First-principles data

hexagonal TiAuAl [P63/mmc]
functional: r2SCAN
antiferromagnetic-to-paramagnetic transition temperature: 108 K
spin-wave velocity vsw (maximum): 43 km/s
velocity of the slowest spin waves: 20 km/s

tetragonal Cd2OSe [I-42d], missing oxygen atom (V_O)
functional: r2SCAN with HSE06 band edges
remark: further charges may be stable
(+2/+1) CTL above the VBM: 0.80 eV
(+2/+1) CTL below the CBM: 0.03 eV
(+1/0) CTL above the VBM: 0.83 eV
(+1/0) CTL below the CBM: 0.01 eV

tetragonal Eu2TeF2 [I4/mmm]
functional: r2SCAN + SOC
m_orb(Eu) for M ∥ c: -0.012 μ_B
m_orb(Te) for M ∥ c: 0.005 μ_B
orbital magnetic moment of europium with spins along the a axis: -0.028 μ_B
orbital magnetic moment of tellurium with spins along the a axis: 0.005 μ_B

trigonal CsV(SO4)2 [P-3], at 300 K
functional: r2SCAN+U
four-phonon scattering as a percentage of all scattering of heat-carrying phonons: 12
off-diagonal contribution to lattice thermal conductivity in percent: 9

monoclinic NbNiAu [C2/m], 197Au Mössbauer spectroscopy
functional: r2SCAN
Mössbauer quadrupole splitting of gold: 0.40 mm/s
main component Vzz of the EFG tensor at Au: 3.55 ×10²¹ V/m²
Au quadrupolar asymmetry parameter ηQ: 0.63

tetragonal Ba2IrSnN [P4/mmm]
functional: r2SCAN+rVV10
main component Vzz of the EFG tensor at Ir: -62.8 ×10²¹ V/m²
Ir quadrupolar asymmetry parameter ηQ: 0.00

Sr2MgGe2O7 [P-421m], Ge on Mg's site, in the growth that favours it most
functional: r2SCAN with HSE06 band edges
remark: further charges may be stable
formation energy in the +2 charge state with the Fermi level at the valence band maximum: -6.50 eV
formation energy in the +1 charge state with the Fermi level at the valence band maximum: -2.14 eV
formation energy in the 0 charge state with the Fermi level at the valence band maximum: 1.42 eV

orthorhombic BaY3Ru [Pmma]
functional: r2SCAN
unsigned quadrupole coupling constant (QCC) of Ru: 110 MHz
frequency of the uppermost Ru NQR line: 32.3 MHz

Ruddlesden–Popper NaPrTiO4, neutral missing praseodymium atom (V_Pr), Pr-rich
functional: r2SCAN
defect formation energy: 12.86 eV

CuOF2 [C2/m]
functional: r2SCAN+rVV10
net spin moment: 0.00 Bohr magnetons per atom

rhombohedral NaHF2 [R-3m], at 300 K
functional: r2SCAN
grain-interior phonon thermal conductivity parallel to a at 100 nm grain size: 6.2 W/m-K
single-grain lattice thermal conductivity κl (b axis, 100 nm grain): 6.2 W/m-K
lattice thermal conductivity along the c axis within a single 100 nm grain: 4.5 W/m-K

BaCuTiSe3 [Cmcm]
functional: r2SCAN
average titanium spin moment with its induced spin polarisation included: 1 μ_B

tetragonal Sc3TaIr4 [I4/mmm], 193Ir Mössbauer spectroscopy
functional: r2SCAN
Mössbauer quadrupole splitting of iridium: -1.45 mm/s
main component Vzz of the EFG tensor at Ir: -8.48 ×10²¹ V/m²
Ir quadrupolar asymmetry parameter ηQ: 0.82

hexagonal Ho5Ir3 [P63/mcm]
functional: r2SCAN
main component Vzz of the EFG tensor at Ir: -11.3 ×10²¹ V/m²
Ir quadrupolar asymmetry parameter ηQ: 0.91
unsigned quadrupole coupling constant (QCC) of Ir: 223 MHz
frequency of the uppermost Ir NQR line: 126 MHz

tetragonal La2Cu2O2SeS [P4mm]
functional: GW (G0W0 from r2SCAN)
computed Eg^dir: 2.92 eV
bandgap calculated with spin–orbit coupling (SOC): 2.89 eV
computed smallest direct gap including spin–orbit coupling (SOC): 2.89 eV

monoclinic CuNb3O8 [P21/c], carbon replacing oxygen (C_O), site 4e at 0.35 0.6 0.54, in the growth that favours it most
functional: r2SCAN with HSE06 band edges
remark: further charges may be stable
formation energy in the 0 charge state with the Fermi level at the valence band maximum: 6.75 eV
formation energy in the -2 charge state with the Fermi level at the valence band maximum: 7.62 eV